Simulation summary

Ta diffusing by the vacancy mechanism in RuAl (ruthenium aluminide) (Pm3̄m, #221) (substitutional on the Al site, paired with V_Al) was studied in optB86b-vdW on r2SCAN geometries (remark: not checked against measurements; the vacancy wasn't relaxed in its final electronic state), where its impurity–vacancy binding energy (positive if attractive) equals -0.10 eV. Within r2SCAN, Ag diffusing by the vacancy mechanism in ZrN (zirconium nitride) (Fm3̄m, #225) (substitutional on the Zr site, paired with V_Zr) (remark: not checked against measurements) is found to have an impurity–vacancy binding energy (positive if attractive) of -0.01 eV.